Calculated properties

| compound | symmetry | method | cell volume per atom [Å3/atom] |
|---|---|---|---|
| Cs1 Lu1 Se2 | P-3m1 | PET-OMat-S (machine-learned potential) | 32 |